Task: estimate the transition-state theory on HSE06-D3(BJ)//r2SCAN+rVV10 result for the reaction O-H* + MoCl5 → O-MoCl4* + HCl at a full inhibitor layer of butyl(dimethylamino)dimethylsilane (bound by SiMe2(nBu)(NMe2) + H* → SiC6H15* + C2H7N; 2.1 per nm²), less one molecule per cell, on amorphous SiO2 film surface with an areal OH density of 4.1/nm² (1.45 nm² periodic slab, gas held at 10 Pa) (remark: not checked against measurements; one patch of a glass that a learned potential made; the slab has a lower form; with estimated vibrations).
Answer: Arrhenius activation energy of the reaction from the adsorbed state (400 °C) 0.66 eV, log10 of the rate constant of the reaction from the adsorbed state in s⁻¹ (400 °C) 6.7, log10 of the reverse rate constant in s⁻¹ (400 °C) 5.6, Arrhenius activation energy of desorption of the gaseous product (400 °C) 0.26 eV, log10 of the rate constant of desorption of the gaseous product in s⁻¹ (400 °C) 12.4 and log10 of the reaction probability per collision (400 °C) -4.4

Q: What does transition-state theory on HSE06-D3(BJ)//r2SCAN+rVV10 give for the reaction N-H* + HfCl4 → N-HfCl3* + HCl at a full inhibitor layer of acetylacetone (enol) (bound by Hacac + NH2* → C5H7O2* + NH3; 3.4 per nm²), less one molecule per cell, on amorphous Si3N4, surface groups: 4.3 NH2/nm² + 4.3 NH/nm² (1.16 nm² periodic slab, gas held at 10 Pa) (remark: not checked against measurements; from a constrained structure, not a true saddle; its edge-sharing tetrahedra may be unusually reactive; one patch of a glass that a learned potential made; the slab has a lower form; with estimated vibrations)?
A: The Arrhenius activation energy of the reaction from the adsorbed state (250 °C) is 1.27 eV, the log10 of the rate constant of the reaction from the adsorbed state in s⁻¹ (250 °C) is 0.9 and the log10 of the reaction probability per collision (250 °C) is -6.0.